DFT results

According to r2SCAN+rVV10, a freestanding ZrO2 membrane with (001) faces and 2 cation layers, derived from the polar oIII polymorph (Pca2_1) (c as polar axis, positive polar surface functionalized with OH⁻ and negative one with H⁺, areal density 1 per 27 Å² each) (remark: not checked against measurements; it may have no barrier to the lower form; only metastable) has an average net cation charge from Bader analysis in cation layer 1, counted from the face with positive bound charge of 2.63 e and an average net cation charge from Bader analysis in cation layer 2, counted from the face with positive bound charge of 2.63 e.
According to r2SCAN+rVV10, a free-standing HfO2 slab (parent phase: monoclinic P21/c, orientation: (-111), cation layers: 5) (NH3 coverage of 3 per 44 Å² on each side) (remark: not checked against measurements) has a cation Bader charge averaged over cation layer 1 on both sides (layer 1 = outermost) of 2.64 e, a cation Bader charge averaged over cation layer 2 on both sides (layer 1 = outermost) of 2.65 e and a cation Bader charge averaged over cation layer 3 on both sides (layer 1 = outermost) of 2.65 e.